Simulation summary

With r²SCAN shifted to the HSE06 gap, we obtain for Os3ZrBa4O12 (space group R-3m) a computed absorption onset relative to the band gap of 0.20 eV, an absorption threshold for vertical transitions at α = 10 μm⁻¹ of 1.47 eV, an absorption coefficient at 589 nm from direct transitions of 2.9 per μm and an ideal solar cell efficiency for a 0.5 μm thick absorber with direct absorption only of 25.8 %.

Calculations on Cs3Rb2AuBi2 (space group R-3m) with r²SCAN+rVV10 shifted to the HSE06 gap yield a computed absorption onset relative to the band gap of 0.57 eV, an absorption threshold for vertical transitions at α = 10 μm⁻¹ of 1.94 eV, an absorption coefficient at 589 nm from direct transitions of 17 per μm and an ideal solar cell efficiency for a 0.5 μm thick absorber with direct absorption only of 18.5 %.

Calculations on K2Ge3As3 (space group Pnnm) with r²SCAN+rVV10 shifted to the HSE06 gap yield a computed absorption onset relative to the band gap of 0.08 eV, an absorption threshold for vertical transitions at α = 10 μm⁻¹ of 2.40 eV, an absorption coefficient at 589 nm from direct transitions of 4.2 per μm and an ideal solar cell efficiency for a 0.5 μm thick absorber with direct absorption only of 23.7 %.

Calculations on CaPb2I6 (space group R-3m) with r²SCAN shifted to the HSE06 gap+SOC yield a computed absorption onset relative to the band gap of 0.04 eV, an absorption threshold for vertical transitions at α = 10 μm⁻¹ of 2.76 eV, an absorption coefficient at 589 nm from direct transitions of 0.00 per μm and an ideal solar cell efficiency for a 0.5 μm thick absorber with direct absorption only of 17.5 %.

With r²SCAN shifted to the HSE06 gap, we obtain for CuInSeS (space group Cc) a computed absorption onset relative to the band gap of 0.02 eV, an absorption threshold for vertical transitions at α = 10 μm⁻¹ of 2.17 eV, an absorption coefficient at 589 nm from direct transitions of 9.4 per μm and an ideal solar cell efficiency for a 0.5 μm thick absorber with direct absorption only of 30.7 %.

Calculations on Cr3TeI6Br (space group P3m1) with r²SCAN+U+rVV10 shifted to the HSE06 gap yield a computed absorption onset relative to the band gap of 0.36 eV, an absorption threshold for vertical transitions at α = 10 μm⁻¹ of 1.93 eV, an absorption coefficient at 589 nm from direct transitions of 16 per μm and an ideal solar cell efficiency for a 0.5 μm thick absorber with direct absorption only of 21.0 %.

With r²SCAN+rVV10 shifted to the HSE06 gap, we obtain for Ag2BaTe2 (space group P-1) a computed absorption onset relative to the band gap of 0.18 eV, an absorption threshold for vertical transitions at α = 10 μm⁻¹ of 2.40 eV, an absorption coefficient at 589 nm from direct transitions of 3.2 per μm and an ideal solar cell efficiency for a 0.5 μm thick absorber with direct absorption only of 23.9 %.

Calculations on CrScMgS4 (space group Imma) with r²SCAN shifted to the HSE06 gap yield a computed absorption onset relative to the band gap of 0.26 eV, an absorption threshold for vertical transitions at α = 10 μm⁻¹ of 2.93 eV, an absorption coefficient at 589 nm from direct transitions of 0.00 per μm and an ideal solar cell efficiency for a 0.5 μm thick absorber with direct absorption only of 7.2 %.

Calculations on In4ICl3 (space group Cmmm) with r²SCAN+rVV10 shifted to the HSE06 gap yield a computed absorption onset relative to the band gap of 0.29 eV, an absorption threshold for vertical transitions at α = 10 μm⁻¹ of 2.62 eV, an absorption coefficient at 589 nm from direct transitions of 4.5 per μm and an ideal solar cell efficiency for a 0.5 μm thick absorber with direct absorption only of 24.2 %.

Calculations on hafnium(IV) selenide (HfSe2) (space group R-3m) with r²SCAN+rVV10 shifted to the HSE06 gap yield a computed absorption onset relative to the band gap of 1.20 eV, an absorption threshold for vertical transitions at α = 10 μm⁻¹ of 2.38 eV, an absorption coefficient at 589 nm from direct transitions of 0.00 per μm and an ideal solar cell efficiency for a 0.5 μm thick absorber with direct absorption only of 6.5 %.

With r²SCAN shifted to the HSE06 gap, we obtain for ordered ZnTe0.5S0.5 (space group P-4m2) a computed absorption onset relative to the band gap of 0.11 eV, an absorption threshold for vertical transitions at α = 10 μm⁻¹ of 3.65 eV, an absorption coefficient at 589 nm from direct transitions of 1.3 per μm and an ideal solar cell efficiency for a 0.5 μm thick absorber with direct absorption only of 20.5 %.

With r²SCAN+U shifted to the HSE06 gap, we obtain for MnLiNaCl6 (space group P312) a computed absorption onset relative to the band gap of 0.17 eV, an absorption threshold for vertical transitions at α = 10 μm⁻¹ of 2.40 eV, an absorption coefficient at 589 nm from direct transitions of 0.00 per μm and an ideal solar cell efficiency for a 0.5 μm thick absorber with direct absorption only of 15.2 %.

With r²SCAN+rVV10 shifted to the HSE06 gap, we obtain for Bi2MgCa2 (space group Ibam) a computed absorption onset relative to the band gap of 0.34 eV, an absorption threshold for vertical transitions at α = 10 μm⁻¹ of 2.12 eV, an absorption coefficient at 589 nm from direct transitions of 9.4 per μm and an ideal solar cell efficiency for a 0.5 μm thick absorber with direct absorption only of 23.2 %.

With r²SCAN+U shifted to the HSE06 gap, we obtain for Fe3OF5 (space group Cmmm) a computed absorption onset relative to the band gap of 0.01 eV, an absorption threshold for vertical transitions at α = 10 μm⁻¹ of 2.90 eV, an absorption coefficient at 589 nm from direct transitions of 0.10 per μm and an ideal solar cell efficiency for a 0.5 μm thick absorber with direct absorption only of 11.8 %.

With r²SCAN+rVV10 shifted to the HSE06 gap, we obtain for InLaGeS4 (space group P21) a computed absorption onset relative to the band gap of 0.48 eV, an absorption threshold for vertical transitions at α = 10 μm⁻¹ of 2.96 eV, an absorption coefficient at 589 nm from direct transitions of 0.00 per μm and an ideal solar cell efficiency for a 0.5 μm thick absorber with direct absorption only of 9.1 %.

With r²SCAN shifted to the HSE06 gap, we obtain for LaK3O3 (space group Imma) a computed absorption onset relative to the band gap of 0.61 eV, an absorption threshold for vertical transitions at α = 10 μm⁻¹ of 4.15 eV, an absorption coefficient at 589 nm from direct transitions of 0.00 per μm and an ideal solar cell efficiency for a 0.5 μm thick absorber with direct absorption only of 5.5 %.